Formula & Space group & System & Functional & Mean N–C distance (defect N to 2 C neighbours) [angstrom] \\
\hline
C & Fd-3m & As on C's site next to N on C's site, charge +1, Cs symmetry & HSE06 at r²SCAN's lattice & 1.436 \\